First-principles data

* RbLaO2 (R-3m), (11-20) surface, 5.6 Å film: HSE06@PBE ionization potential (IP) 3.8 eV
* trigonal Cu2GaO4Sc (P-3m1, #164), titanium dopant on a gallium site (TiGa), on 1 of 4 sublattice sites: PBEsol (remark: doubtful: it includes the strain energy of another functional's geometry) substitution energy E_sub -2.1 eV
* tetragonal N5Sc4Y (110) surface (I4/m, #87), 15.3 Å slab: LAK (remark: doubtful: it includes the strain energy of another functional's geometry) surface energy σ 2.0 J/m²
* PdNi5 (C2/m), (100) surface, 18.6 Å film: PET-OMat-S (machine-learned potential) surface energy σ 2.1 J/m²
* rhombohedral Pb2SSe (11-20) surface (R-3m, #166), 6.5 Å slab: PBE surface energy σ 0.5 J/m²
* orthorhombic Hf2N3Nb (001) surface (Immm, #71), 9.5 Å slab: PET-OMat-S (machine-learned potential) surface energy σ 2.3 J/m²
* monoclinic CdMgO4Zn2 (010) surface (Cm, #8), 5.0 Å slab: PBE+D3(BJ) electron affinity χ 3.9 eV
* gamma-titanium aluminide: vdW-DF-cx near-Fermi-level density of states (DOS, window half-width ≈ 0.4 eV) 0.884 states/eV per atom
* lautite (AsCuS) (Pnma, #62), (001)-oriented surface, 10.9 Å slab: PBE near-Fermi-level density of states (DOS, window half-width ≈ 0.2 eV) 0.431 states/eV per atom
* HfSi6Ta2, thin film exposing the (001) face, ~13 Å slab cut parallel to {0001} of the hexagonal parent structure, with Sn occupying the outermost Si sites: PBEsol nearest-neighbor distance averaged over all atoms 2.605 Å, separation of the outermost nuclei along the surface normal 12.18 Å, substituent–host nearest-neighbor distance in the film 2.862 Å
* phenacite-type germanium(IV) nitride (0001) surface, 6.2 Å slab: PBE surface energy σ 1.9 J/m²
* cubic diamond (carbon): PBE0 theoretical bandgap energy 6.1 eV [expt.: band gap = 5.45 eV (diamond)]
* PdTe2 (Pa-3), (111) surface, 3.8 Å film: PBE (remark: doubtful: it includes the strain energy of another functional's geometry) surface energy σ 0.4 J/m²
* 4H-silicon carbide (P6_3mc, #186), neutral carbon vacancy (VC) (site 2 of 2), 32-atom host supercell, Si-rich regime: PET-MAD-S 1.6 (machine-learned potential) formation enthalpy 3.8 eV
* orthorhombic PdSSe (100) surface (Pca2_1, #29), 8.5 Å slab: PBE electron affinity χ 5.0 eV
* LiNbO3-type lithium tantalate, neutral lithium self-interstitial (Li_{i}), 40-atom cell, μ_i = μ_i(pure element): PBE formation enthalpy -0.1 eV